Calculated properties

Q: What does LAK give for MnCoNi2 (No. 25) (-4.5% biaxial strain in the (001) plane)?
A: The density of states within about 0.4 eV of the Fermi energy is 0.530 states/eV per atom, the spin polarisation in the vicinity of the Fermi level is -42.89 % and the highest spin magnetic moment among all atomic sites is 3.485 μ_B.

Q: What does RPBE give for Fe (I4/mmm)?
A: The density of states within about 0.4 eV of the Fermi energy is 1.257 states/eV per atom and the highest spin magnetic moment among all atomic sites is 1.651 μ_B.
In the lab, Fe (fcc, Fm-3m) shows an ordered moment of 0.7 μB (for Fe, metastable fcc phase).

Q: What does vdW-DF-cx give for AuTlMn3O8 (Cm)?
A: The density of states within about 0.4 eV of the Fermi energy is 0.248 states/eV per atom, the spin polarisation in the vicinity of the Fermi level is 9.94 % and the highest spin magnetic moment among all atomic sites is 2.629 μ_B.

Q: What does LDA give for W2MoReS8 (P-6m2)?
A: The density of states within about 0.4 eV of the Fermi energy is 0.253 states/eV per atom and the highest spin magnetic moment among all atomic sites is 0.000 μ_B.

Q: What does AM05 give for Hf6C5 (No. 12) (+0.8% biaxial strain in the (001) plane)?
A: The density of states within about 0.4 eV of the Fermi energy is 0.232 states/eV per atom.

Q: What does GGA-PBEsol give for NbCo6Ge4Si2 (P-6m2)?
A: The density of states within about 0.4 eV of the Fermi energy is 0.739 states/eV per atom.

Q: What does GGA-PBE give for ordered Ta2.5Nb0.5VC4 (No. 10) (+0.5% uniaxial strain along [100])?
A: The density of states within about 0.4 eV of the Fermi energy is 0.394 states/eV per atom, the strain energy per atom is 0.415 meV/atom and the σ (uniaxial, tension positive) is 2.530 GPa.

Q: What does AM05 give for NbTiGe2 (No. 47)?
A: The density of states within about 0.4 eV of the Fermi energy is 0.579 states/eV per atom.